Computed values

formula  symmetry  system  theory  remark  top optical phonon [cm-1]
HfIn2Ga  I-4m2, No. 119  -  HSE06  without LO-TO splitting  177
In4Ga3P3As4  R3m, No. 160  -1.5% axial strain in the [0001] direction  r2SCAN  without LO-TO splitting  369
ordered ZnS0.5Se0.5  P-4m2, No. 115  at a pressure of 3 GPa  HSE06  without LO-TO splitting  332
ZrMo2Se8  P-3m1, No. 164  -  r2SCAN+D3(BJ)  without LO-TO splitting  378
AuLi2Zn  F-43m, No. 216  -  PBEsol  without LO-TO splitting  401
BaPtZnIn  R3m, No. 160  +0.75% axial strain in the [0001] direction  PBEsol  without LO-TO splitting  189
ordered MgS0.2Se0.8  I4/mmm, No. 139  biaxial ε∥ = +0.75%, (001) plane  r2SCAN  without LO-TO splitting  331
HgZn2Te3  Imm2  -  Stillinger-Weber (force field)  without LO-TO splitting  271